At the PBEsol level, CaMg2Ga2 (I4/mmm) shows a formation energy of -0.32 eV/atom.

According to DD-r²SCANH, Ga<sub>2</sub>CS (I-42d) has a calculated electronic band gap of 2.79 eV.

At the MACE-MPA-0 (machine-learned potential) level, Ge<sub>6</sub>SiO<sub>8</sub> (F-43m) shows a mean atomic volume of 16.0 A^3/atom.

According to MACE-MPA-0 (machine-learned potential), La<sub>2</sub>NiGa (P4/mmm) has a bulk elastic modulus of 51 GPa.

At the r²SCAN+D3(BJ) level, HfTa<sub>2</sub>N (P4/nmm) (under 4 GPa pressure) shows a mean atomic volume of 14.7 A^3/atom.

According to rVV10, ordered In<sub>0.5</sub>Ga<sub>0.5</sub>Te (P3m1) has a formation energy of -0.29 eV/atom.

According to PBEsol, HfTi<sub>2</sub>NbN<sub>4</sub> (Pmm2) has a resistivity ρ at 300 K of 27.2 μΩ·cm.

According to HSE06, Li<sub>2</sub>PbSSe<sub>2</sub> (Cmc2<sub>1</sub>) has a formation energy of -0.77 eV/atom.